{"formula": "B-doped wurtzite GaN with B on 8.33% of cation sites", "case": "(0001)-oriented film at +1% biaxial strain, single Ga44B4N48 special quasirandom structure, lowest unconstrained polarization-switching path found for 48 formula units", "xc": "HSE06 on r²SCAN+rVV10 geometries", "remark": "not checked against measurements", "switching barrier [meV per formula unit]": 105.2}
{"formula": "clean Mo(110) vs. amorphous HfO2 with 6.7 OH/nm²", "case": "initial uptake of tetrakis(dimethylamido)hafnium after the inhibitor butanal (100 Pa; a full layer wherever it stays), at 10 Pa precursor", "xc": "transition-state theory on r²SCAN+rVV10 (no better than guessing on published processes)", "remark": "this method missed its lab check on sticking probabilities; first steps on ideal surfaces, not a film's selectivity; one patch of a glass that a learned potential made; this approach missed its lab check on selectivity; uptake on HfO2 is rough; uptake on Mo(110) may be too high", "log10 of the uptake rate on Mo(110) over that on HfO2 (150 °C)": -37.4, "log10 of the uptake rate on Mo(110) over that on HfO2 (250 °C)": -32.2, "log10 of the uptake rate on Mo(110) over that on HfO2 (350 °C)": -28.6}
{"formula": "Ce-alloyed polar Pca2₁ ZrO2 with Ce on 6.25% of cation sites", "case": "(111) film with ε_xx = ε_yy = -3% in the film plane, one quasirandom Zr30Ce2O64 supercell, monodomain, index 1 for the long axis, index 3 for the polarization direction relative to fluorite", "xc": "DFT-PBEsol", "remark": "not checked against measurements", "elastic constant C44 [GPa]": 78, "elastic constant C55 [GPa]": 83, "elastic constant C66 [GPa]": 120}
{"formula": "C2/m β-Ga2O3 with 4.17% Sc-for-Ga substitution (1.6×10²¹ dopants per cm³)", "case": "neutral dopant in a periodic supercell, site coordinated by 6 O, undoped r2SCAN lattice parameters, C_s site symmetry, without SOC", "xc": "DFT-r2SCAN", "remark": "not checked against measurements", "mean energy of the Sc d level in the conduction band (above the valence band edge) [eV]": 5.91, "bottom of the Sc d level in the conduction band (above the valence band edge) [eV]": 5.57, "top of the Sc d level in the conduction band (above the valence band edge) [eV]": 6.30, "filling of the Sc d level in the conduction band [%]": 0.0, "share on Sc of the Sc d level in the conduction band [%]": 68}
{"formula": "amorphous SiO2 film on amorphous InGaZnO4", "case": "Si atom (bonded to 4 O at 1.60 to 1.65 Å; 2.3 Å from the defect's centre; 0.3 Å into the amorphous InGaZnO4 from the interface) at interstitial H (charge +1; 1.8 Å into the amorphous SiO2 from the interface) in a stack", "xc": "r²SCAN ΔSCF on HSE06 geometries", "remark": "atoms' shifts narrowly missed their lab check; one small model of the interface; includes a wider rearrangement of the stack; the frozen core made Si's shifts 12% too large in test molecules", "core-level Si 2p binding-energy shift (relative to the same atom without the defect) [eV]": 1.28}
{"formula": "aqueous-phase scission of the germanium–silicon bond in GeF3-SiH3 (a molecular model for SiGe) by the OH⁻ ion", "case": "3 additional explicit H₂O, etchant at 1 mol L⁻¹, associative reaction path", "xc": "DLPNO-CCSD(T)/CBS//B3LYP-D4 plus ωB97M-V/SMD solvation", "remark": "this method missed its lab check; the change with temperature is unreliable; ωB97M-V's barriers for Ge and SiGe are far above those from measured etch rates", "log10 of the Eyring rate per bond in s⁻¹ (80 °C, 1 mol/L of etchant)": -12.1}
{"formula": "adsorbate-free NiSi(010) (space group Pnma, shortest lattice parameter b)", "case": "1.13 nm² slab cell", "xc": "RPBE//r²SCAN+rVV10", "work function [eV]": 4.55}
{"formula": "Ru(acac)(CO)/Ru(10-11)", "case": "acac: acetylacetonate", "xc": "optB88-vdW//rev-vdW-DF2", "remark": "the same calculation in rev-vdW-DF2 missed its lab check", "formation energy (against Ru(s), CH4(g), H2O(g) and H2(g)) [eV]": 4.46}